First-principles data

## free-standing (001) slab of polar orthorhombic (Pca21) ZrO2 with 6 cation layers, polar c axis, F⁻ adsorption on the positive face and F-for-O substitution on the negative face, 1 of each per 27 Å² surface cell
one-shot HSE06 on r²SCAN+rVV10 orbitals and geometries results
remark: not checked against measurements
surface energy per unit area (mean of both faces, relative to the crystal and free HF and H2O at 0 K): 0.94 J/m²
energy with respect to the bulk monoclinic (P21/c) phase and isolated HF and H2O molecules at 0 K: 324.8 meV per cation
bulk energy of the parent phase with respect to monoclinic P21/c bulk: 62.4 meV per cation

## substrate-free Hf0.5Zr0.5O2 film 10 cation layers thick, cut parallel to the (011) plane of the monoclinic P21/c crystal, alternating Hf and Zr planes, bare surfaces
r²SCAN+rVV10 results
remark: not checked against measurements
surface energy per unit area (mean of both faces): 1.89 J/m²
energy difference E − Em (m: bulk monoclinic P21/c phase): 443.4 meV per cation
absolute electrostatic potential energy difference between the vacuum regions on either side of the slab: 0.02 eV

## freestanding (001)-oriented tetragonal HfO2 (P42/nmc) thin film with a thickness of 4 cation layers, clean slab, indexed to a 3.6 × 3.6 × 5.2 Å bulk cell
r²SCAN+rVV10 results
remark: not checked against measurements; it may have no barrier to the lower form; only metastable
surface energy per unit area (mean of both faces): 1.75 J/m²
energy difference E − Em (m: bulk monoclinic P21/c phase): 823.0 meV per cation
energy relative to the most stable structure found for this film: 32 meV per cation
absolute electrostatic potential energy difference between the vacuum regions on either side of the slab: 0.00 eV